Computed values

Calculations on a substitutional Si impurity at the Ga site (Si(Ga)) in monoclinic gallium oxide (Ga_tet site, +1 charge state, n_def = 1×10²⁰ cm⁻³, scattering by free carriers not included) with r2SCAN + T-matrix and Boltzmann transport (remark: this method missed its lab check on dopants that give free carriers) yield an average phonon-defect relaxation rate 1/τ at 1.5 THz, mass mismatch only of 0.14 ns⁻¹, an average phonon-defect relaxation rate 1/τ at 2 THz, mass mismatch only of 0.49 ns⁻¹, an average phonon-defect relaxation rate 1/τ at 3 THz, mass mismatch only of 2.4 ns⁻¹, an average phonon-defect relaxation rate 1/τ at 4 THz, mass mismatch only of 12 ns⁻¹ and an average phonon-defect relaxation rate 1/τ at 6 THz, mass mismatch only of 32 ns⁻¹. Calculations on a substitutional C impurity at the N site (C(N)) in wurtzite aluminum nitride (defects of charge -1 at 1 × 10²⁰ cm⁻³, no scattering by free electrons or holes) with PBEsol (partly with r2SCAN force constants) + T-matrix and Boltzmann transport (remark: the same calculation in r2SCAN missed its lab check on dopants that give free carriers; the change in the bonds probably reaches beyond the atoms calculated) yield an average phonon-defect relaxation rate 1/τ at 2 THz, mass mismatch only of 0.00070 ns⁻¹, an average phonon-defect relaxation rate 1/τ at 3 THz, mass mismatch only of 0.0035 ns⁻¹, an average phonon-defect relaxation rate 1/τ at 4 THz, mass mismatch only of 0.011 ns⁻¹, an average phonon-defect relaxation rate 1/τ at 6 THz, mass mismatch only of 0.066 ns⁻¹, an average phonon-defect relaxation rate 1/τ at 8 THz, mass mismatch only of 0.25 ns⁻¹ and an average phonon-defect relaxation rate 1/τ at 12 THz, mass mismatch only of 0.16 ns⁻¹. With r2SCAN + T-matrix and Boltzmann transport, we obtain for a substitutional As impurity at the N site (As(N)) in beta-silicon nitride (N(6h) site, q = +2, off-site As resembling an interstitial-vacancy pair, phonon-electron scattering neglected, defect concentration 1×10²⁰ cm⁻³) (remark: this method missed its lab check on dopants that give free carriers; this method makes the pure crystal's conductivity far too high) an average phonon-defect relaxation rate 1/τ at 2 THz, mass mismatch only of 0.81 ns⁻¹, an average phonon-defect relaxation rate 1/τ at 3 THz, mass mismatch only of 11 ns⁻¹, an average phonon-defect relaxation rate 1/τ at 4 THz, mass mismatch only of 77 ns⁻¹, an average phonon-defect relaxation rate 1/τ at 6 THz, mass mismatch only of 110 ns⁻¹, an average phonon-defect relaxation rate 1/τ at 8 THz, mass mismatch only of 74 ns⁻¹ and an average phonon-defect relaxation rate 1/τ at 12 THz, mass mismatch only of 58 ns⁻¹. With HSE06 (partly with r2SCAN force constants) + T-matrix and Boltzmann transport, we obtain for substitutional Li (Li(Ge)) in diamond-cubic germanium in No. 227 (charge state -1, 2 unpaired electrons, free-carrier scattering neglected, defect concentration 1 × 10²⁰ cm⁻³) (remark: the same calculation in r2SCAN missed its lab check on dopants that give free carriers; leaves out scattering by the defect's spin or reorientation; rough, as its electronic state depends on the k-points; rough, as an atom is too loosely held to be harmonic) an average phonon-defect relaxation rate 1/τ at 0.5 THz, mass mismatch only of 0.0083 ns⁻¹, an average phonon-defect relaxation rate 1/τ at 1 THz, mass mismatch only of 0.13 ns⁻¹, an average phonon-defect relaxation rate 1/τ at 1.5 THz, mass mismatch only of 0.73 ns⁻¹, an average phonon-defect relaxation rate 1/τ at 2 THz, mass mismatch only of 4.1 ns⁻¹, an average phonon-defect relaxation rate 1/τ at 3 THz, mass mismatch only of 29 ns⁻¹ and an average phonon-defect relaxation rate 1/τ at 4 THz, mass mismatch only of 56 ns⁻¹. With HSE06 (partly with r2SCAN force constants) + T-matrix and Boltzmann transport, we obtain for a substitutional F impurity at the C site (F(C)) in 4H-silicon carbide in No. 186 (4H phase, 1×10²⁰ cm⁻³ of off-center F_C(h) in the +1 charge state, without electron-phonon scattering) (remark: the same calculation in r2SCAN missed its lab check on dopants that give free carriers; from a small supercell, whose images affect the defect strongly) an average phonon-defect relaxation rate 1/τ at 2 THz, mass mismatch only of 0.0044 ns⁻¹, an average phonon-defect relaxation rate 1/τ at 3 THz, mass mismatch only of 0.023 ns⁻¹, an average phonon-defect relaxation rate 1/τ at 4 THz, mass mismatch only of 0.075 ns⁻¹, an average phonon-defect relaxation rate 1/τ at 6 THz, mass mismatch only of 0.44 ns⁻¹, an average phonon-defect relaxation rate 1/τ at 8 THz, mass mismatch only of 2.5 ns⁻¹ and an average phonon-defect relaxation rate 1/τ at 12 THz, mass mismatch only of 2.6 ns⁻¹. With PBEsol (partly with r2SCAN force constants) + T-matrix and Boltzmann transport, we obtain for a substitutional Ga impurity at the Al site (Ga(Al)) in sapphire (alumina) (defect charge -2, Ga in a relaxed off-site position, scattering by free carriers excluded, 1e20 defects per cm³) (remark: the same calculation in r2SCAN missed its lab check on dopants that give free carriers) an average phonon-defect relaxation rate 1/τ at 2 THz, mass mismatch only of 0.24 ns⁻¹, an average phonon-defect relaxation rate 1/τ at 3 THz, mass mismatch only of 1.6 ns⁻¹, an average phonon-defect relaxation rate 1/τ at 4 THz, mass mismatch only of 8.2 ns⁻¹, an average phonon-defect relaxation rate 1/τ at 6 THz, mass mismatch only of 130 ns⁻¹, an average phonon-defect relaxation rate 1/τ at 8 THz, mass mismatch only of 77 ns⁻¹ and an average phonon-defect relaxation rate 1/τ at 12 THz, mass mismatch only of 35 ns⁻¹. Calculations on a substitutional Mo impurity at the Ga site (Mo(Ga)) in zinc blende gallium arsenide (defects of charge -1 at 1 × 10²⁰ cm⁻³, no scattering by free electrons or holes) with r2SCAN + T-matrix and Boltzmann transport (remark: this method missed its lab check on dopants that give free carriers; the change in the bonds probably reaches beyond the atoms calculated) yield an average phonon-defect relaxation rate 1/τ at 0.5 THz, mass mismatch only of 0.0016 ns⁻¹, an average phonon-defect relaxation rate 1/τ at 1 THz, mass mismatch only of 0.034 ns⁻¹, an average phonon-defect relaxation rate 1/τ at 1.5 THz, mass mismatch only of 0.32 ns⁻¹, an average phonon-defect relaxation rate 1/τ at 2 THz, mass mismatch only of 3.1 ns⁻¹, an average phonon-defect relaxation rate 1/τ at 3 THz, mass mismatch only of 4.2 ns⁻¹ and an average phonon-defect relaxation rate 1/τ at 4 THz, mass mismatch only of 0.79 ns⁻¹. Calculations on substitutional Sb (Sb(Si)) in diamond cubic silicon (defects of charge +1 at 1 × 10²⁰ cm⁻³, no scattering by free electrons or holes) with r2SCAN + T-matrix and Boltzmann transport (remark: this method missed its lab check on dopants that give free carriers) yield an average phonon-defect relaxation rate 1/τ at 1 THz, mass mismatch only of 0.35 ns⁻¹, an average phonon-defect relaxation rate 1/τ at 1.5 THz, mass mismatch only of 2.4 ns⁻¹, an average phonon-defect relaxation rate 1/τ at 2 THz, mass mismatch only of 14 ns⁻¹, an average phonon-defect relaxation rate 1/τ at 3 THz, mass mismatch only of 320 ns⁻¹, an average phonon-defect relaxation rate 1/τ at 4 THz, mass mismatch only of 89 ns⁻¹ and an average phonon-defect relaxation rate 1/τ at 6 THz, mass mismatch only of 62 ns⁻¹. With r2SCAN + T-matrix and Boltzmann transport, we obtain for a substitutional Fe impurity at the In site (Fe(In)) in indium gallium zinc oxide (ZnInGaO₄) in No. 160 (ordered host lattice, charge-neutral defect with 5 unpaired electron spins, N_defect = 1 x 10^20 cm^-3) (remark: this method missed its lab check; leaves out scattering by the defect's spin or reorientation; the real, disordered material conducts heat much less well) an average phonon-defect relaxation rate 1/τ at 0.5 THz, mass mismatch only of 0.0040 ns⁻¹, an average phonon-defect relaxation rate 1/τ at 1 THz, mass mismatch only of 0.059 ns⁻¹, an average phonon-defect relaxation rate 1/τ at 1.5 THz, mass mismatch only of 0.31 ns⁻¹, an average phonon-defect relaxation rate 1/τ at 2 THz, mass mismatch only of 0.76 ns⁻¹, an average phonon-defect relaxation rate 1/τ at 3 THz, mass mismatch only of 11 ns⁻¹ and an average phonon-defect relaxation rate 1/τ at 4 THz, mass mismatch only of 15 ns⁻¹. Calculations on a substitutional B impurity at the In site (B(In)) in ZB indium phosphide (1 × 10²⁰ neutral defects per cubic centimeter) with HSE06 (partly with r2SCAN force constants) + T-matrix and Boltzmann transport (remark: the same calculation in r2SCAN missed its lab check) yield an average phonon-defect relaxation rate 1/τ at 0.5 THz, mass mismatch only of 0.035 ns⁻¹, an average phonon-defect relaxation rate 1/τ at 1 THz, mass mismatch only of 0.60 ns⁻¹, an average phonon-defect relaxation rate 1/τ at 1.5 THz, mass mismatch only of 3.5 ns⁻¹, an average phonon-defect relaxation rate 1/τ at 2 THz, mass mismatch only of 14 ns⁻¹ and an average phonon-defect relaxation rate 1/τ at 3 THz, mass mismatch only of 72 ns⁻¹. With PBEsol (partly with r2SCAN force constants) + T-matrix and Boltzmann transport, we obtain for a substitutional P impurity at the Zn site (P(Zn)) in zincite (zinc oxide) (defects of charge +3 at 1 × 10²⁰ cm⁻³, no scattering by free electrons or holes) (remark: the same calculation in r2SCAN missed its lab check on dopants that give free carriers) an average phonon-defect relaxation rate 1/τ at 1.5 THz, mass mismatch only of 0.24 ns⁻¹, an average phonon-defect relaxation rate 1/τ at 2 THz, mass mismatch only of 0.79 ns⁻¹, an average phonon-defect relaxation rate 1/τ at 3 THz, mass mismatch only of 8.1 ns⁻¹ and an average phonon-defect relaxation rate 1/τ at 4 THz, mass mismatch only of 22 ns⁻¹. With r2SCAN + T-matrix and Boltzmann transport, we obtain for substitutional Ag (Ag(C)) in cubic diamond (carbon) (charge state 0, 3 unpaired spins, defect concentration 1e20 cm⁻³) (remark: this method missed its lab check; leaves out scattering by the defect's spin or reorientation) an average phonon-defect relaxation rate 1/τ at 4 THz, mass mismatch only of 4.7 ns⁻¹, an average phonon-defect relaxation rate 1/τ at 6 THz, mass mismatch only of 68 ns⁻¹, an average phonon-defect relaxation rate 1/τ at 8 THz, mass mismatch only of 880 ns⁻¹, an average phonon-defect relaxation rate 1/τ at 12 THz, mass mismatch only of 120 ns⁻¹, an average phonon-defect relaxation rate 1/τ at 16 THz, mass mismatch only of 62 ns⁻¹ and an average phonon-defect relaxation rate 1/τ at 24 THz, mass mismatch only of 76 ns⁻¹.